Simulation summary

Compound	Symmetry	Case	Method	Remark	Result	experiment
ordered AlAs0.5Sb0.5	R3m	pressurized to 2 GPa	DFT-PBE	-	Voigt–Reuss–Hill shear modulus 34.41 GPa; E_Hill 87.52 GPa; C11 115.2 GPa; C12 40.21 GPa; C13 34.90 GPa	-
Ta4WN5	P-6m2	-	PET-OMat-S (machine-learned potential)	-	Voigt–Reuss–Hill shear modulus 203.7 GPa; E_Hill 509.9 GPa; C11 632.8 GPa; C12 200.1 GPa; C13 176.2 GPa; C33 715.4 GPa	-
GaAlSb2	R3m	-	DFT-PBEsol	-	Voigt–Reuss–Hill shear modulus 30.03 GPa; E_Hill 75.71 GPa; C11 97.87 GPa; C12 32.75 GPa; C13 27.27 GPa	-
arsenolite (arsenious oxide)	-	-	SevenNet-l3i5+D3(BJ) (machine-learned potential)	-	Voigt–Reuss–Hill shear modulus 9.42 GPa; E_Hill 22.10 GPa; C11 21.10 GPa; C12 6.33 GPa; C44 11.09 GPa; VRH Poisson's ratio 0.173	As2O3 (amorphous): shear modulus 4.5 GPa, Young's modulus 11.9 GPa, Poisson's ratio 0.32
cadmium metastannate	R32	-	DFT-r2SCAN	-	Voigt–Reuss–Hill shear modulus 53.73 GPa; E_Hill 145.1 GPa; C11 256.2 GPa; C12 155.6 GPa; C13 106.0 GPa	-
K2CuPCl6	Fm-3m	-	DFT-PBEsol	-	Voigt–Reuss–Hill shear modulus 16.46 GPa; E_Hill 43.54 GPa; C11 61.95 GPa; C12 30.49 GPa; C44 16.96 GPa; VRH Poisson's ratio 0.323	-
monoclinic indium(II) selenide	-	-	PET-OMAD-S+D3(BJ) (machine-learned potential)	-	Voigt–Reuss–Hill shear modulus 19.69 GPa; E_Hill 52.03 GPa; VRH Poisson's ratio 0.321	-
Zr2CTl	P63/mmc	in the Zr2CSn lattice	SevenNet-0 (machine-learned potential)	-	Voigt–Reuss–Hill shear modulus 44.44 GPa; E_Hill 119.3 GPa; C11 182.5 GPa; C12 88.02 GPa; C13 104.8 GPa; C33 176.3 GPa	-
NaLiSiH6	F-43m	-	PET-OMAD-S (machine-learned potential)	-	Voigt–Reuss–Hill shear modulus 23.23 GPa; E_Hill 55.92 GPa; C11 65.64 GPa; C12 14.36 GPa; C44 21.75 GPa; VRH Poisson's ratio 0.204	-
AsSbSe3	Pnma	-	PET-OMat-S+D3(BJ) (machine-learned potential)	-	Voigt–Reuss–Hill shear modulus 11.65 GPa; E_Hill 30.73 GPa; VRH Poisson's ratio 0.319	-
CoPdNi2Ge4	Pm	-	PET-OMat-S (machine-learned potential)	-	Voigt–Reuss–Hill shear modulus 54.12 GPa; E_Hill 143.6 GPa	-
LiCr3O8	Pnnm	-	DFT-PBEsol	not the ground state	Voigt–Reuss–Hill shear modulus 43.33 GPa; E_Hill 101.0 GPa; maximum local spin moment 2.082 μ_B; VRH Poisson's ratio 0.166; aggregate compressional wave velocity V_P 5.569 km s⁻¹; shear sound speed (polycrystalline) 3.525 km s⁻¹	-
ordered W0.5Mo0.5STe	P-6m2	-	DFT (LDA)	doubtful	Voigt–Reuss–Hill shear modulus 42.27 GPa; E_Hill 100.5 GPa; C11 198.4 GPa; C12 44.81 GPa; C13 12.65 GPa; C33 53.16 GPa	-
2H-Si0.5Ge0.5	-	-	DFT-r2SCAN	-	Voigt–Reuss–Hill shear modulus 62.71 GPa; E_Hill 150.9 GPa; C11 178.3 GPa; C12 45.51 GPa; C13 27.78 GPa	-
wurtzite indium monoantimonide	-	-	DFT (LDA)	doubtful	Voigt–Reuss–Hill shear modulus 20.11 GPa; E_Hill 52.75 GPa; C11 75.30 GPa; C12 38.37 GPa; C13 25.62 GPa; C33 90.61 GPa	InSb (F-43m): shear modulus 23 GPa (isotropic average); InSb (zincblende, F-43m): Young's modulus 61.9 GPa (isotropic polycrystal average)
cubic ScLaO3	-	-	DFT-r2SCAN	-	Voigt–Reuss–Hill shear modulus 97.07 GPa; E_Hill 245.0 GPa; C11 349.5 GPa; C12 82.70 GPa; C44 78.31 GPa	-
ordered Sn0.5Ge0.25Si0.25	P3m1	-	PET-MAD-S 1.6 (machine-learned potential)	-	Voigt–Reuss–Hill shear modulus 28.65 GPa; E_Hill 73.19 GPa; C11 96.36 GPa; C12 41.07 GPa; C13 25.81 GPa; C33 114.6 GPa	-
ordered InTe0.25Se0.25S0.5	P3m1	-	PBE+D3(BJ)	-	Voigt–Reuss–Hill shear modulus 14.54 GPa; E_Hill 37.05 GPa; C11 62.86 GPa; C12 20.98 GPa; C13 14.10 GPa	-
hexagonal La2O3	P-3m1	-	DFT-PBEsol	-	Voigt–Reuss–Hill shear modulus 43.67 GPa; E_Hill 117.2 GPa; C11 216.0 GPa; C12 130.7 GPa; C13 86.42 GPa	-
In4Bi3Sb	P-43m	-	r²SCAN+D3(BJ)-ATM	-	Voigt–Reuss–Hill shear modulus 17.04 GPa; E_Hill 44.68 GPa; C11 54.66 GPa; C12 31.81 GPa; C44 22.27 GPa; VRH Poisson's ratio 0.311	-
Ir4CoAl3	P3m1	-	PET-OMat-S (machine-learned potential)	-	Voigt–Reuss–Hill shear modulus 113.8 GPa; E_Hill 291.1 GPa; C11 385.8 GPa; C12 126.7 GPa; C13 133.5 GPa; C33 416.8 GPa	-
gallium monoarsenide	P63mc	in the InAs lattice	PET-OMAD-S (machine-learned potential)	-	Voigt–Reuss–Hill shear modulus 27.77 GPa; E_Hill 57.10 GPa; C11 58.62 GPa; C12 3.57 GPa; C13 -1.60 GPa; C33 63.45 GPa	unstrained GaAs (F-43m): Young's modulus 117 GPa; unstrained GaAs (zincblende, F-43m): shear modulus 48.8 GPa (isotropic polycrystal average)
CdHgSTe	Pmm2	-	PET-OMAD-S (machine-learned potential)	-	Voigt–Reuss–Hill shear modulus 12.71 GPa; E_Hill 35.03 GPa; VRH Poisson's ratio 0.379; aggregate compressional wave velocity V_P 3.126 km s⁻¹; shear sound speed (polycrystalline) 1.382 km s⁻¹; Debye temperature from elastic constants 150.3 K	-
Ga2AlN3	I-4m2	-	PET-MAD-S 1.6 (machine-learned potential)	-	Voigt–Reuss–Hill shear modulus 117.7 GPa; E_Hill 294.1 GPa; C11 389.7 GPa; C12 46.76 GPa; C13 150.9 GPa; C33 285.1 GPa	-